Simulation summary

With r2SCAN+rVV10, we obtain for the tetragonal (P42/nmc) phase of Hf0.5Zr0.5O2 with cation-site Al on 6.25% of cation sites and anion-site Cl on 3.12% of anion sites (stress-free, Hf15Zr15Al2O62Cl2 SQS supercell, one configuration) (remark: the tetragonal cell is distorted, and is tetragonal only on average; the cell is held, and may deform if free) a mean Born effective charge of Al of 3.06 e, a mean Born effective charge of Hf of 5.24 e, a mean Born effective charge of Zr of 5.36 e, a mean Born effective charge of O of -2.62 e and a mean Born effective charge of Cl of -1.18 e.

With DD-PBE0 on HSE06 geometries, we obtain for S on O's site next to Ti on Hf's site in monoclinic HfO2 (space group P21/c) (charge +1, spin 1/2, on the O site with 3 Hf at a mean 2.08 Å, about C1 symmetry, nucleus: O with 4 Hf at 2.15 to 2.26 Å, 2.89 Å from the atom with the most spin) (remark: this charge is never the stable one) an isotropic ¹⁷O hyperfine coupling a of -11.7 MHz, an axial ¹⁷O hyperfine coupling b (A∥ = a + 2b) of -5.81 MHz, a quadrupole coupling eQVzz/h of ¹⁷O of -0.60 MHz and a net spin on the atom (in its Voronoi cell) of 0.038 electrons.

Calculations on the H_i-H_i associate in theta-aluminum(III) oxide (space group C2/m) (charge -1, spin 1/2, about C1 symmetry, nucleus: O with 1 H at 1.50 Å and 3 Al at 1.84 to 1.92 Å, 1.5 Å from the atom with the most spin) with DD-PBE0 on HSE06 geometries (remark: this charge is never the stable one) yield an isotropic ¹⁷O hyperfine coupling a of -142 MHz, an axial ¹⁷O hyperfine coupling b (A∥ = a + 2b) of -37.2 MHz, a quadrupole coupling eQVzz/h of ¹⁷O of -0.95 MHz and a net spin on the atom (in its Voronoi cell) of 0.223 electrons.

With BEEF-vdW on rev-vdW-DF2 geometries, we obtain for an ordered monolayer of the thiol C12H26S (R-SH → RS* + ½ H2, R = dodecyl) on unmodified niobium (110) (molecules packed at 4.34 per nm², 1 to a cell) (remark: this kind of calculation missed its lab check; such changes were mostly too negative) a change in work function on coating of -2.01 eV.

Calculations on an O atom (bonded to 3 In and 1 Zn; 2.17 Å from the defect) at an O vacancy holding two H (charge +2; as one H on metal and a hydroxyl; the missing O was bonded to 3 In; nearest metals In at 2.0 Å, In at 2.1 Å, In at 2.3 Å, Zn at 3.4 Å and In at 3.6 Å) in a-In-Zn-O (cation ratio In:Zn = 5:1) with r²SCAN (remark: not checked against measurements; a learned potential made the glass; without the cell's charged background, about 0.2 eV higher per unit of positive charge; with the core hole its sign may differ) yield an initial-state O 1s binding-energy shift (relative to its element's mean in the defect-free film) of 0.13 eV and an initial-state O 1s binding-energy shift (relative to the same atom without the defect) of 0.22 eV.

With PBEsol on HSE06 geometries, we obtain for the N_C-Ti_Si associate in 4H-carborundum (space group P6_3mc) (4H polytype, charge 0, spin 1/2, on the hexagonal site of C and the quasi-cubic site of Si, about Cs symmetry, nucleus: Si with 4 C at 1.85 to 1.91 Å, 3.22 Å from the atom with the most spin, mean of 2 alike) a net spin on the atom (in its Voronoi cell) of 0.007 electrons.

Calculations on the reaction of adsorbed H2O with adsorbed oxygen to form 2 adsorbed OH on Rh(211) carrying 7.5 preadsorbed O atoms per nm² (supercell area of 1.07 nm²) with harmonic transition-state theory on optB88-vdW//rev-vdW-DF2 (remark: the same calculation in rev-vdW-DF2 missed its lab check on clean surfaces' barriers; the layer rearranges into a higher form than its reference, and a lower one may exist) yield a log10 of the forward rate constant in s⁻¹ (200 °C, per site at unit coverages) of 10.9, a log10 of the forward rate constant in s⁻¹ (300 °C, per site at unit coverages) of 11.1, a log10 of the forward rate constant in s⁻¹ (400 °C, per site at unit coverages) of 11.2 and a log10 of the backward rate constant in s⁻¹ (300 °C, per site at unit coverages) of 5.6.

With detailed balance with unit sticking on optB88-vdW//rev-vdW-DF2, we obtain for Al(acac)(CH3)2/Ni2Al3(10-11) (Al-terminated) (acac: acetylacetonate) (remark: the same calculation in rev-vdW-DF2 missed its lab check on binding energies) a log10 of the desorption rate constant in s⁻¹ (200 °C) of -9.8, a log10 of the desorption rate constant in s⁻¹ (300 °C) of -4.5 and a log10 of the desorption rate constant in s⁻¹ (400 °C) of -0.9.